Cu₆ZnSi in P6̄m2, hexagonal by r²SCAN => 11 component of the elastic stiffness tensor in Voigt notation 227 GPa, 12 component of the elastic stiffness tensor in Voigt notation 145 GPa, 13 component of the elastic stiffness tensor in Voigt notation 102 GPa, 33 component of the elastic stiffness tensor in Voigt notation 281 GPa, 44 component of the elastic stiffness tensor in Voigt notation 48.9 GPa
Gd₂O₂(CN₂) in P3̄m1, trigonal by r²SCAN => 11 component of the elastic stiffness tensor in Voigt notation 183 GPa, 12 component of the elastic stiffness tensor in Voigt notation 88.3 GPa, 13 component of the elastic stiffness tensor in Voigt notation 86.8 GPa, 33 component of the elastic stiffness tensor in Voigt notation 228 GPa, 44 component of the elastic stiffness tensor in Voigt notation 9.2 GPa, 14 component of the elastic stiffness tensor in Voigt notation -3.0 GPa
SrSc2F8 in C2/m by r²SCAN => 46 component of the elastic stiffness tensor in Voigt notation -15.1 GPa
MgRh₄ in I4/m, tetragonal by r²SCAN => 11 component of the elastic stiffness tensor in Voigt notation 312 GPa, 12 component of the elastic stiffness tensor in Voigt notation 142 GPa, 13 component of the elastic stiffness tensor in Voigt notation 155 GPa, 33 component of the elastic stiffness tensor in Voigt notation 303 GPa, 44 component of the elastic stiffness tensor in Voigt notation 137 GPa, 66 component of the elastic stiffness tensor in Voigt notation 126 GPa
C₄H₄CuIN₂S in P1̄, triclinic by r2SCAN+rVV10 => 45 component of the elastic stiffness tensor in Voigt notation -4.6 GPa, 46 component of the elastic stiffness tensor in Voigt notation 0.3 GPa, 56 component of the elastic stiffness tensor in Voigt notation -1.1 GPa
CaRhO₃ in P2₁/m, monoclinic by r²SCAN => 46 component of the elastic stiffness tensor in Voigt notation 8.0 GPa
Sc₆AuZn₅ in Cmmm, orthorhombic by r²SCAN => 11 component of the elastic stiffness tensor in Voigt notation 169 GPa, 12 component of the elastic stiffness tensor in Voigt notation 25.2 GPa, 13 component of the elastic stiffness tensor in Voigt notation 67.4 GPa, 22 component of the elastic stiffness tensor in Voigt notation 170 GPa, 23 component of the elastic stiffness tensor in Voigt notation 65.8 GPa, 33 component of the elastic stiffness tensor in Voigt notation 130 GPa
VMo2Al in Ama2 by r²SCAN => 11 component of the elastic stiffness tensor in Voigt notation 422 GPa, 12 component of the elastic stiffness tensor in Voigt notation 121 GPa, 13 component of the elastic stiffness tensor in Voigt notation 119 GPa, 22 component of the elastic stiffness tensor in Voigt notation 366 GPa, 23 component of the elastic stiffness tensor in Voigt notation 163 GPa, 33 component of the elastic stiffness tensor in Voigt notation 361 GPa
RuPd4Pt5 in P4/mmm by r²SCAN => 11 component of the elastic stiffness tensor in Voigt notation 372 GPa, 12 component of the elastic stiffness tensor in Voigt notation 153 GPa, 13 component of the elastic stiffness tensor in Voigt notation 193 GPa, 33 component of the elastic stiffness tensor in Voigt notation 298 GPa, 44 component of the elastic stiffness tensor in Voigt notation 84.5 GPa, 66 component of the elastic stiffness tensor in Voigt notation 59.2 GPa
AgAlSi₂O₆ in C2/c, monoclinic by r²SCAN => 46 component of the elastic stiffness tensor in Voigt notation 15.3 GPa
Zr₂Se₃ in P2₁/m, monoclinic by r²SCAN => 11 component of the elastic stiffness tensor in Voigt notation 76.7 GPa, 12 component of the elastic stiffness tensor in Voigt notation 23.9 GPa, 13 component of the elastic stiffness tensor in Voigt notation 43.3 GPa, 22 component of the elastic stiffness tensor in Voigt notation 114 GPa, 23 component of the elastic stiffness tensor in Voigt notation 43.5 GPa, 33 component of the elastic stiffness tensor in Voigt notation 111 GPa
K2Mn2O3 in P21/c by r2SCAN+U => 44 component of the elastic stiffness tensor in Voigt notation 36.2 GPa, 55 component of the elastic stiffness tensor in Voigt notation 14.7 GPa, 66 component of the elastic stiffness tensor in Voigt notation 29.1 GPa, 15 component of the elastic stiffness tensor in Voigt notation 2.6 GPa, 25 component of the elastic stiffness tensor in Voigt notation -4.0 GPa, 35 component of the elastic stiffness tensor in Voigt notation 11.4 GPa
C₄H₁₄MnN₈O₆ in P1̄, triclinic by r2SCAN+rVV10 => 11 component of the elastic stiffness tensor in Voigt notation 36.8 GPa, 12 component of the elastic stiffness tensor in Voigt notation 20.9 GPa, 13 component of the elastic stiffness tensor in Voigt notation 26.7 GPa, 22 component of the elastic stiffness tensor in Voigt notation 22.5 GPa, 23 component of the elastic stiffness tensor in Voigt notation 21.2 GPa, 33 component of the elastic stiffness tensor in Voigt notation 96.1 GPa
BiCu₂O₂(AsO₄) in Pnma, orthorhombic by r²SCAN => 11 component of the elastic stiffness tensor in Voigt notation 104 GPa, 12 component of the elastic stiffness tensor in Voigt notation 44.3 GPa, 13 component of the elastic stiffness tensor in Voigt notation 57.4 GPa, 22 component of the elastic stiffness tensor in Voigt notation 256 GPa, 23 component of the elastic stiffness tensor in Voigt notation 61.7 GPa, 33 component of the elastic stiffness tensor in Voigt notation 84.9 GPa
ZrRh₆Zn₅ in Cmmm, orthorhombic by r²SCAN => 44 component of the elastic stiffness tensor in Voigt notation 100 GPa, 55 component of the elastic stiffness tensor in Voigt notation 94.8 GPa, 66 component of the elastic stiffness tensor in Voigt notation 54.7 GPa
DyMoO₄F in P2₁/c, monoclinic by r²SCAN => 11 component of the elastic stiffness tensor in Voigt notation 151 GPa, 12 component of the elastic stiffness tensor in Voigt notation 69.1 GPa, 13 component of the elastic stiffness tensor in Voigt notation 64.4 GPa, 22 component of the elastic stiffness tensor in Voigt notation 148 GPa, 23 component of the elastic stiffness tensor in Voigt notation 60.0 GPa, 33 component of the elastic stiffness tensor in Voigt notation 161 GPa
Cs₃VS₄ in Pnma, orthorhombic by r2SCAN+rVV10 => 44 component of the elastic stiffness tensor in Voigt notation 5.8 GPa, 55 component of the elastic stiffness tensor in Voigt notation 7.9 GPa, 66 component of the elastic stiffness tensor in Voigt notation 5.1 GPa
Ca₃GeN₃ in R3̄, rhombohedral by r²SCAN => 11 component of the elastic stiffness tensor in Voigt notation 165 GPa, 12 component of the elastic stiffness tensor in Voigt notation 43.3 GPa, 13 component of the elastic stiffness tensor in Voigt notation 46.9 GPa, 33 component of the elastic stiffness tensor in Voigt notation 137 GPa, 44 component of the elastic stiffness tensor in Voigt notation 56.7 GPa, 14 component of the elastic stiffness tensor in Voigt notation -4.6 GPa
K2Cu(C2O4)2·4H2O in P21/c by r2SCAN+rVV10 => 46 component of the elastic stiffness tensor in Voigt notation 0.4 GPa
Sc₆Te₂S in C2/m, monoclinic by r²SCAN => 11 component of the elastic stiffness tensor in Voigt notation 108 GPa, 12 component of the elastic stiffness tensor in Voigt notation 53.7 GPa, 13 component of the elastic stiffness tensor in Voigt notation 50.5 GPa, 22 component of the elastic stiffness tensor in Voigt notation 136 GPa, 23 component of the elastic stiffness tensor in Voigt notation 54.0 GPa, 33 component of the elastic stiffness tensor in Voigt notation 141 GPa
La6Sb2AsTe3 in C2/m by r2SCAN+rVV10 => 11 component of the elastic stiffness tensor in Voigt notation 139 GPa, 12 component of the elastic stiffness tensor in Voigt notation 18.6 GPa, 13 component of the elastic stiffness tensor in Voigt notation 23.4 GPa, 22 component of the elastic stiffness tensor in Voigt notation 104 GPa, 23 component of the elastic stiffness tensor in Voigt notation 60.9 GPa, 33 component of the elastic stiffness tensor in Voigt notation 96.8 GPa
MgRh2Ga2 in P4/mbm by r²SCAN => 11 component of the elastic stiffness tensor in Voigt notation 189 GPa, 12 component of the elastic stiffness tensor in Voigt notation 181 GPa, 13 component of the elastic stiffness tensor in Voigt notation 89.5 GPa, 33 component of the elastic stiffness tensor in Voigt notation 325 GPa, 44 component of the elastic stiffness tensor in Voigt notation 78.9 GPa, 66 component of the elastic stiffness tensor in Voigt notation 39.2 GPa
Sc₅AgAu₄ in P4/mmm, tetragonal by r²SCAN => 11 component of the elastic stiffness tensor in Voigt notation 147 GPa, 12 component of the elastic stiffness tensor in Voigt notation 91.8 GPa, 13 component of the elastic stiffness tensor in Voigt notation 91.4 GPa, 33 component of the elastic stiffness tensor in Voigt notation 145 GPa, 44 component of the elastic stiffness tensor in Voigt notation 53.3 GPa, 66 component of the elastic stiffness tensor in Voigt notation 53.3 GPa
Pd₂PtTe₆ in C2/m, monoclinic by r2SCAN+rVV10 (remark: elastically unstable) => 11 component of the elastic stiffness tensor in Voigt notation 46.4 GPa, 12 component of the elastic stiffness tensor in Voigt notation 19.1 GPa, 13 component of the elastic stiffness tensor in Voigt notation 36.1 GPa, 22 component of the elastic stiffness tensor in Voigt notation 93.9 GPa, 23 component of the elastic stiffness tensor in Voigt notation 35.1 GPa, 33 component of the elastic stiffness tensor in Voigt notation 42.8 GPa
KH₄F₅ in I4₁/a, tetragonal by r²SCAN => 16 component of the elastic stiffness tensor in Voigt notation 0.2 GPa
MoRh₅Zn₄ in P4/mmm, tetragonal by r²SCAN => 11 component of the elastic stiffness tensor in Voigt notation 304 GPa, 12 component of the elastic stiffness tensor in Voigt notation 148 GPa, 13 component of the elastic stiffness tensor in Voigt notation 191 GPa, 33 component of the elastic stiffness tensor in Voigt notation 250 GPa, 44 component of the elastic stiffness tensor in Voigt notation 131 GPa, 66 component of the elastic stiffness tensor in Voigt notation 110 GPa
Sr2PtCu in P21/m by r²SCAN => 11 component of the elastic stiffness tensor in Voigt notation 61.9 GPa, 12 component of the elastic stiffness tensor in Voigt notation 31.9 GPa, 13 component of the elastic stiffness tensor in Voigt notation 24.7 GPa, 22 component of the elastic stiffness tensor in Voigt notation 76.3 GPa, 23 component of the elastic stiffness tensor in Voigt notation 29.1 GPa, 33 component of the elastic stiffness tensor in Voigt notation 68.2 GPa
Ag₂GeTeO₆ in R3, rhombohedral by r²SCAN => 15 component of the elastic stiffness tensor in Voigt notation 0.7 GPa
C12H10Cl2N2S2 in Cc by r2SCAN+rVV10 => 46 component of the elastic stiffness tensor in Voigt notation 0.9 GPa
C₃H₁₀ClN₃S in P1̄, triclinic by r2SCAN+rVV10 => 45 component of the elastic stiffness tensor in Voigt notation -1.0 GPa, 46 component of the elastic stiffness tensor in Voigt notation -0.5 GPa, 56 component of the elastic stiffness tensor in Voigt notation 0.7 GPa
Rh2MnPb in Fm-3m by r²SCAN => 11 component of the elastic stiffness tensor in Voigt notation 200 GPa, 12 component of the elastic stiffness tensor in Voigt notation 151 GPa, 44 component of the elastic stiffness tensor in Voigt notation 84.5 GPa
MgZnNiF6 in P-31c by r2SCAN+U => 11 component of the elastic stiffness tensor in Voigt notation 184 GPa, 12 component of the elastic stiffness tensor in Voigt notation 90.0 GPa, 13 component of the elastic stiffness tensor in Voigt notation 85.5 GPa, 33 component of the elastic stiffness tensor in Voigt notation 132 GPa, 44 component of the elastic stiffness tensor in Voigt notation 64.1 GPa, 15 component of the elastic stiffness tensor in Voigt notation 1.8 GPa